Computed values

amorphous SiO2 with 4.1 OH groups/nm², Br atom (bonded to Hf; accepting an H bond from O; one of 4 alike) of intact adsorbed HfBr4, 0.69 nm⁻² coverage by r²SCAN ΔSCF on r²SCAN+rVV10 geometries (remark: not checked against measurements; one small patch, and a learned potential made the glass; the surface is metastable, as it has a lower form) => core-level Br 3d5/2 binding-energy shift (relative to Br bonded to Hf in gaseous HfBr4) -1.73 eV, initial-state part of the Br 3d5/2 shift (relative to Br bonded to Hf in gaseous HfBr4) -0.98 eV, final-state (screening) part of the Br 3d5/2 shift (relative to Br bonded to Hf in gaseous HfBr4) -0.75 eV
adsorbate-free Cu(111), Br atom (in BBr2; bonded to B, and to Cu of the surface) of reacted BBr3 (split into BBr2 (on Cu) and Br (on Cu)), 1.14 nm⁻² coverage by RPBE ΔSCF on r²SCAN+rVV10 geometries (remark: not checked against measurements; other products may be lower) => core-level Br 3d5/2 binding-energy shift (relative to Br bonded to B in gaseous BBr3, after adding the adsorbate-free surface's work function) -2.69 eV